First-principles data

Formula  Symmetry  Case  Functional  Remark  Result
amorphous In-Ga oxide (In:Ga = 1:1)  -  In atom (bonded to 6 O at 2.06 to 2.49 Å), defect-free, quenched sample 7  LAK on r²SCAN geometries  such values missed their lab check, which had only other elements; a learned potential made the glass  ¹¹⁵In quadrupole coupling C_Q (eQV_zz/h) 337 MHz
bilayer MoSi2N4 in the parallel AbBcBbA BcCaCcB configuration  -  +2% in-plane biaxial strain, sites labeled bottom to top, uppercase for anions and lowercase for cations  LDA  not checked against measurements  valence band edge referenced to the upper vacuum level -5.182 eV; conduction band edge E_c relative to the vacuum level on the upper side -4.070 eV
SiF-Si + NH2O⁻ reaction in water (Si–Si cleavage, (111)-like corner of the H-capped Si10 cage)  -  3 added explicit waters, c(etchant) = 1 mol/L, along the associative path  LC-ωPBE-D3(BJ)/SMD//B3LYP-D4  this method missed its lab check  Gibbs free energy of the product complex relative to the separated reactants at 25 °C -93.5 kJ mol⁻¹
amorphous SiO2 surface bearing 4.1 OH groups per nm²  -  reaction O-Si(OMe)3* + H2O → O-Si(OH)(OMe)2* + MeOH (co-reactant's ligand exchange; following O-H* + Si(OMe)4 → O-Si(OMe)3* + MeOH; the grafted Si is bonded to one O of the surface), surface supercell of 1.45 nm²  r²SCAN+rVV10  one patch of a glass that a learned potential made  transition-state interatomic distance of the Si–O bond made in the reaction 1.83 Å; TS bond distance H-O, shorter of the two bonds formed in the reaction 1.26 Å; TS bond distance H-O, longer of the two bonds formed in the reaction 1.50 Å; transition-state interatomic distance of the O–H bond broken in the reaction, smaller of two values 1.02 Å; R(O-H) in the transition-state geometry, longer of the two bonds broken 1.16 Å; d(Si–O) at the TS (bond cleaved) 1.82 Å
elementary step HCOOH(ad) → COOH(ad) + H(ad) on acac-modified Rh(111) (ligand density 1.9 nm⁻²)  -  1.57 nm² cell, acac: acetylacetonate  RPBE//rev-vdW-DF2  -  forward barrier E_a,fwd, referenced to the adsorbed reactant 0.70 eV; reverse E_a relative to isolated adsorbed products 1.32 eV
anatase TiO2 (I41/amd) doped with Ta on 3.12% of the Ti sites (9.1×10²⁰ cm⁻³)  -  neutral dopants arranged periodically, fixed undoped r2SCAN cell, without spin-orbit interaction  r2SCAN  the same calculation in HSE06 missed its lab check  m*_opt (undoped host, rigid bands, same electron concentration) 0.878 m₀; bare plasma energy for the same number of electrons in the rigid bands of the undoped host 1.20 eV
amorphous oxide with a metal composition of In:Ga:Zn = 3:1:1  -  O atom (bonded to 1 In, 1 Ga and 1 Zn; 3.62 Å from the defect) at interstitial H (charge +1; as a hydroxyl; nearest metals In at 2.5 Å, Ga at 2.6 Å, Zn at 2.6 Å, In at 2.6 Å and In at 2.7 Å)  r2SCAN  not checked against measurements; a learned potential made the glass; without the cell's charged background, about 0.2 eV higher per unit of positive charge; with the core hole its sign may differ  initial-state O 1s core-level shift (CLS) from the mean O binding energy in the defect-free film -0.19 eV; O 1s binding energy shift in the initial-state approximation, relative to the same atom without the defect -0.02 eV
amorphous Al2O3 with 7.2 OH per nm²  -  C atom (in C16H41HfN4; bonded to 3 H and C; one of 8 alike) of reacted Hf(NEt2)4 (turned into C16H41HfN4 (with H from the slab, on O)), coverage 0.45 per nm²  PBEsol ΔSCF on r²SCAN+rVV10 geometries  its lab check passed, but had no case like this; one small patch, and a learned potential made the glass; the surface is metastable, as it has a lower form; other products may be lower  BE(C 1s) relative to E_vac of the surface prior to adsorption (single-line experimental calibration) 289.84 eV
OsAl  Pm-3m  vacancy-mediated migration of Sb, occupying the Os lattice site, associated with a missing Os atom  r2SCAN  not checked against measurements; an upper bound; activation energies built on it missed their lab check  migration energy for three-dimensional diffusion 3.18 eV; maximum saddle-point energy of the dopant-moving jumps, with the lowest dopant–vacancy pair as zero 1.54 eV
the aqueous cleavage of the Si-O bond of Si(OH)3-OPO(OH)2 (a cluster model of phosphosilicate glass) by water (helped by NH3)  -  3 further explicit waters, etchant at 1 mol/L, associative path  LC-ωPBE-D3(BJ)/SMD//B3LYP-D4  this method missed its lab check; the change with temperature is unreliable  log10 of the Eyring rate constant per bond (s⁻¹) at 80 °C and 1 M etchant 5.5
chlorine-passivated Si0.5Ge0.5(100)-2×1 surface (one Cl on each dimer atom)  -  Ru atom (in O3Ru; bonded to 3 O, and to Ge of the surface) of reacted RuO4 (split into O2Ru (on Ge and Si), O (on Ge and Si) and O (on Si)), coverage = 0.82/nm2  HSE06 ΔSCF on r²SCAN+rVV10 geometries  its lab check passed, but had no case like this; one random arrangement of the alloy; its calibration, in a metal, may not carry over; other products may be lower; less sure, as electrons probably drifted into a level that the hole pulls down; less sure for a transition metal in a compound  BE(Ru 3d5/2) relative to E_vac of the surface prior to adsorption (single-line experimental calibration) 287.63 eV
ligand redistribution Rh(CH2CHCH2)(CO)2(g) + SiCl(CH3)3(g) → RhCl(CO)2(g) + Si(CH2CHCH2)(CH3)3(g)  -  -  PBE0-D3(BJ)//ωB97X-D3(BJ)  not checked against measurements  H(TS) − ΣH(isolated starting reactants) at 298 K for step 2 of 2 on the singlet path 109.6 kJ mol⁻¹
bare Mo(110)  -  C atom (in CH3Al; bonded to 3 H and Al) of reacted AlMeCl2 (split into CH3Al (on Mo) and 2 × Cl (on Mo)), coverage 0.89 per nm²  r²SCAN ΔSCF on r²SCAN+rVV10 geometries  its lab check passed, but had no case like this; other products may be lower; a charge-transfer final state, so the main line may lie higher  C 1s binding energy (referenced to the Fermi level, calibrated to one measured line) 283.36 eV
TaN  P-62m  Ga solute, Δμ_i ≤ 0 and vacancy E_f ≥ 0 as the only bounds on the rich limits, no limits from other compounds  RPBE on r²SCAN geometries  the same calculation in r2SCAN missed its lab check; may not be converged with the cell's size; this route is in doubt  equilibrium E_a for Ta-vacancy-assisted diffusion from the ground-state site, Ta-rich 6.47 eV; activation energy for Ta-vacancy-mediated diffusion at equilibrium under N-rich conditions, referenced to the most stable site 4.50 eV
amorphous In-Zn oxide (In:Zn = 2:1)  -  O atom (bonded to 3 In and 1 Zn; 3.51 Å from the defect) at interstitial H (charge +1; as a hydroxyl; nearest metals Zn at 2.4 Å, In at 2.5 Å, Zn at 2.5 Å, In at 2.9 Å and Zn at 3.1 Å)  HSE06 on r²SCAN geometries  such values missed their lab check; a learned potential made the glass; the sign means little, as η is near 1  ¹⁷O quadrupole coupling constant (C_Q) -2.37 MHz
a-Ga-Zn-O (cation ratio Ga:Zn = 1:1)  -  O atom (bonded to 1 Ga and 2 Zn; to 2 Ga and 2 Zn without the defect; 3.19 Å from the defect) at an O vacancy (charge 0; the missing O was bonded to 1 Ga and 2 Zn; nearest metals Ga at 1.5 Å, Zn at 1.6 Å, Zn at 1.8 Å, Zn at 2.9 Å and Zn at 3.8 Å)  LAK on r²SCAN geometries  such values missed their lab check; a learned potential made the glass  ¹⁷O quadrupole coupling constant (C_Q) 2.75 MHz
β-Si3N4  P63/m  Si_N–Ti_Si pair, charge +2, spin 3/2, on the N site with 3 Si at a mean 1.74 Å, about Cs symmetry, nucleus: Ti with 5 N at 2.34 to 2.75 Å and 3 Si at 2.56 to 2.66 Å, part of the defect and with the most spin  HSE06  transition-metal guests' couplings missed their lab check; the ground state is unsure; much of the isotropic part may be the PAW potential's error; the orbital term is left out, and may be large  principal titanium-47 hyperfine parameter closest to zero 16.6 MHz; intermediate-magnitude principal value of the ⁴⁷Ti hyperfine tensor 17.9 MHz; principal titanium-47 hyperfine parameter of greatest magnitude 20.1 MHz; core-polarization (CP) term of the ⁴⁷Ti contact hyperfine interaction 36.4 MHz
the gas-phase protolysis Ru(CH3)Cp(CO)2 + CH3OH → Ru(CH3O)(CH3)(CO)2 + CpH  -  -  PW6B95-D3(BJ)//ωB97X-D3(BJ)  the same calculation in ωB97M-V missed its lab check on transition metals' reaction enthalpies  enthalpy change from reactants to products at 298 K 173.4 kJ mol⁻¹
a-In-Ga-O (cation ratio In:Ga = 2:1)  -  H atom (neighbours Ga at 1.80 Å (which has 4 O), In at 1.97 Å (4 O), In at 2.41 Å (5 O); nearest O at 2.43 and 2.58 Å) at an O vacancy holding one H (charge -1; as H on metal; the missing O was bonded to 2 In and 1 Ga; nearest metals Ga at 1.9 Å, In at 2.2 Å, In at 2.3 Å, In at 3.0 Å and In at 3.6 Å)  LAK on r²SCAN geometries  such values missed their lab check, which had only other elements; a learned potential made the glass; it may ionize in a larger cell; metals trap two of the electrons, and in HSE06 such forms are almost never as stable as charge +1; includes a lasting rearrangement of the glass  ²H NMR quadrupolar coupling parameter C_Q 0.036 MHz; quadrupolar asymmetry parameter η_Q 0.85
Ru2Al3  I4/mmm  Ga solute, Δμ_i ≤ 0 and vacancy E_f ≥ 0 as the only bounds on the rich limits, no limits from other compounds  RPBE on r²SCAN geometries  the same calculation in r2SCAN missed its lab check; this route is in doubt  equilibrium E_a for Ru-vacancy-assisted diffusion from the ground-state site, Ru-rich 7.27 eV; activation energy for Al-vacancy-mediated diffusion at equilibrium under Ru-rich conditions, referenced to the most stable site 2.53 eV; activation energy for Ru-vacancy-mediated diffusion at equilibrium under Al-rich conditions, referenced to the most stable site 3.32 eV; equilibrium E_a for Al-vacancy-assisted diffusion from the ground-state site, Al-rich 4.18 eV
wurtzite AlN  P63mc  Hf on Al's site next to Hf on Al's site, charge +1, spin 1/2, about Cs symmetry, nucleus: Al with 4 N at 1.87 to 1.91 Å, 3.08 Å from the atom with the most spin  r²SCAN on HSE06 geometries  the isotropic part lacks core polarization  ²⁷Al isotropic hyperfine coupling constant -6.59 MHz; axial part b of the aluminum-27 hyperfine interaction (A∥ = A_iso + 2b) 3.97 MHz
bixbyite In2O3  -  Mo_In–F_i pair, charge 0, spin 1, on the In site with 6 O at a mean 2.19 Å, about C1 symmetry, nucleus: In with 6 O at 2.17 to 2.22 Å, 3.39 Å from the atom with the most spin  DD-PBE0 on HSE06 geometries  the isotropic part lacks core polarization  isotropic part of the ¹¹⁵In hyperfine interaction 109 MHz; axial hyperfine parameter b for indium-115 (with A∥ = a + 2b) 1.55 MHz
boron-doped amorphous silica (4 B per 15 Si, Si30B8O72 supercell)  -  one N2 molecule, at one cell's bottleneck, in a ring of 7 Si, 3 B and 10 O atoms, centred 2.42 Å from the nearest atom of the undisturbed glass, closest contact N to B 2.66 Å  PBE0-D3(BJ) on r²SCAN+rVV10 geometries  not checked against measurements; the glass is a bond-switching model  permeation energy barrier ΔE_perm (top of the easiest pathway through the glass, with the free gas as zero) 0.40 eV; diffusion energy barrier ΔE_diff (top of the easiest pathway through the glass, with the lowest-energy site as zero) 0.72 eV
CH3CH(CH3)OH* → CH3CH(CH2)OH* + H* on Ru(0001) at a MeCp precoverage of 1.9 nm⁻²  -  A = 1.59 nm²  optB88-vdW//rev-vdW-DF2  the same calculation in rev-vdW-DF2 missed its lab check on clean surfaces' barriers; any barrier to entering the layer is left out  transition-state energy referenced to the vapour-phase reactant -0.03 eV
interstitial hydrogen in amorphous indium gallium zinc oxide (In:Ga:Zn = 1:2:1)  -  sample #5, 171 atoms  r²SCAN + transition-state theory  a learned potential made the glass; the activation energy is too high, to judge by measurements  log₁₀(D / cm² s⁻¹) in charge state +1 at 100 °C -15.2; log₁₀(D / cm² s⁻¹) in charge state +1 at 200 °C -12.3; log₁₀(D / cm² s⁻¹) in charge state +1 at 300 °C -10.4; log₁₀(D / cm² s⁻¹) in charge state +1 at 400 °C -9.2
HfO2  Pca21  Al on Hf's site next to Al on Hf's site, charge -1, spin 1/2, about C1 symmetry, nucleus: Hf with 7 O at 2.03 to 2.30 Å, 2.2 Å from the atom with the most spin  HSE06  this charge is never the stable one; the electron may be partly the host's own; the isotropic part lacks core polarization  Hf-177 isotropic HFCC -11.5 MHz; ¹⁷⁷Hf dipolar HFC A_dip (A∥ = A_iso + 2A_dip) -0.38 MHz
Ir(111) + 8.8 O nm⁻² (terrace)  -  etch step *IrO2 + *O → IrO3(g) (the Ir is an adatom, and takes O from the terrace), cell area 1.02 nm²  transition-state theory on r²SCAN+rVV10  not checked against measurements; a higher saddle may lie on the way; its electronic state is in doubt; the products lie above the transition state  log10 of the rate constant for crossing the barrier (in s⁻¹) at 25 °C -1.4; log10 of the rate constant for crossing the barrier (in s⁻¹) at 250 °C 4.8; log10 of the rate constant for crossing the barrier (in s⁻¹) at 600 °C 8.1
reaction Fe(CO)3(PF3)(g) + e⁻ → Fe(CO)3(g) + PF3⁻(g)  -  -  r²SCAN-D4//ωB97X-D3(BJ)  not checked against measurements; a ground state's spin is unsure  E_th (thermochemical, 0 K) 1.71 eV
gas-phase reaction WBr4Cl + HCl → WBr3Cl2 + HBr  -  -  r²SCAN-D4//ωB97X-D3(BJ)  the same calculation in ωB97M-V missed its lab check on transition metals' reaction enthalpies; strong spin-orbit coupling is left out  enthalpy change from reactants to products at 298 K 1.1 kJ mol⁻¹
ferroelectric LiTaO3  -  point defect Ca_Ta  HSE06  the host's gap is unsure  trap level E_t − E_v (+/3−) 1.60 eV; trap depth E_c − E_t (+/3−) 3.83 eV
(Y, W) co-doped monoclinic HfO2 (P21/c) with 12.5% Y and 6.25% W on the cation sites  -  σ = 0, single SQS configuration, Hf26Y4W2O64  HSE06 on r²SCAN+rVV10 geometries  not checked against measurements  relative energy with respect to the ferroelectric Pca2_1 phase -57.4 meV per formula unit
ordered ZnSe0.25S0.75  P-43m  point defect O_i, chemically ordered alloy, elemental reservoirs (Δμ_i = 0 for all species)  rev-vdW-DF2 with HSE06 band edges  a lower state may be missing; not checked against measurements  defect formation energy at mid-gap 0.04 eV; equilibrium charge state for a mid-gap Fermi level 0.00 e